DFT results

| formula | space group | theory | volume [Å³/atom] |
|---|---|---|---|
| ZrTiSi2 | Pmmm | optB88-vdW | 16.7 |